Calculated properties

SrIrCuZn (space group R3m) / PBEsol / formation energy: -0.16 eV/atom
monoclinic In3AsS2 (space group C2/m) / r2SCAN / density of states within about 0.4 eV of the Fermi level: 0.251 states/eV per atom
delafossite CuAlO2 (space group R-3m), -2% biaxial strain in the (11-20) plane / rigid-ion Morse (force field) / energy relative to the unstrained cell: 14.38 meV/atom / mean in-plane stress, positive in tension: -12.22 GPa
monoclinic Na2LaBiTeS3 (space group Pm) / r2SCAN (remark: doubtful) / electron effective mass: 0.33 m_e